DFT results

TiVGe (space group I4/mmm) was studied in MACE-MPA-0 (machine-learned potential) (remark: without LO-TO splitting), where its top optical phonon equals 274 cm⁻¹.